Cs2Pb3HgBr8 [R3m] was studied in r²SCAN+rVV10, where its EFG V_zz (Hg) equals -5.93 ×10²¹ V/m², its η_Q(Hg) equals 0.00, its Hg quadrupolar coupling constant C_Q (absolute value) equals 55.5 MHz and its highest pure quadrupole resonance frequency of mercury equals 27.7 MHz.

Within r²SCAN with HSE06 band edges, a Nb_Zr center in ordered Hf0.25Zr0.75O2 [P1] (lattice site 1a (0.53 1.0 0.5), growth environment most favourable for its incorporation) is found to have an energy of defect formation with the Fermi level at the gap centre of -0.69 eV.

C5H9N2O8Tm [C2221] was studied in r²SCAN+rVV10, where its Tm a-axis RMS displacement at 298 K equals 0.091 Å, its rms displacement of Tm along the b axis at 298 K equals 0.083 Å, its √⟨u_c²⟩ of Tm at 298 K equals 0.099 Å, its C a-axis RMS displacement at 298 K equals 0.155 Å, its rms displacement of C along the b axis at 298 K equals 0.118 Å and its √⟨u_c²⟩ of C at 298 K equals 0.159 Å.

Within r²SCAN+rVV10, CsAuUS3 [Cmcm] is found to have an EFG V_zz (Au) of -17.9 ×10²¹ V/m² and a η_Q(Au) of 0.13.

Within r²SCAN with spin–orbit coupling, ordered MnCo2Ge0.75Si0.25 [R-3m] is found to have a magnetic anisotropy energy density of 0.0077 MJ/m³ and an E_MCA of 0.0007 meV per magnetic atom.

CoPd12Cu3 [P4/mmm] was studied in r²SCAN with spin–orbit coupling, where its magnetic anisotropy energy density equals 0.30 MJ/m³, its E_MCA equals 0.43 meV per magnetic atom and its spin contribution to the magnetization equals 0.18 T.

Fe3Ga2 [C2/m] was studied in r2SCAN, where its iron 3d occupation number per atom equals 6.8, its band center ε_3d − E_F of occupied Fe states equals -2.66 eV, its gallium 4s occupation number per atom equals 1.2, its band center ε_4s − E_F of occupied Ga states equals -7.48 eV, its gallium 4p occupation number per atom equals 2.6 and its band center ε_4p − E_F of occupied Ga states equals -4.24 eV.

Ni6AlGe [P4/mmm] was studied in r²SCAN with spin–orbit coupling, where its magnetic anisotropy energy density equals 0.0033 MJ/m³ and its E_MCA equals 0.0003 meV per magnetic atom.